When a Mg_i center in Ga2BiP in No. 122 is calculated with r2SCAN+rVV10, the change in the cell's net magnetic moment due to a single magnesium interstitial is 0.00 μ_B.
When a Mg_i center in Zr5Al3N in No. 193 is calculated with r2SCAN, the change in the cell's net magnetic moment due to a single magnesium interstitial is 0.00 μ_B.
When a Mg_i center in Cd2ZnSe2S in No. 36 is calculated with r2SCAN+rVV10, the change in the cell's net magnetic moment due to a single magnesium interstitial is 0.00 μ_B.
We ran r2SCAN+U on interstitial Mg in Ba2Fe6O11 in Pnnm and found that its change in the cell's net magnetic moment due to a single magnesium interstitial is 0.00 μ_B.
When a Mg_i center in CuGa5O8 in No. 216 is calculated with r2SCAN, the change in the cell's net magnetic moment due to a single magnesium interstitial is 0.00 μ_B.
We ran r2SCAN on a Mg_i center in Zr4N5 in No. 12 and found that its change in the cell's net magnetic moment due to a single magnesium interstitial is 0.00 μ_B.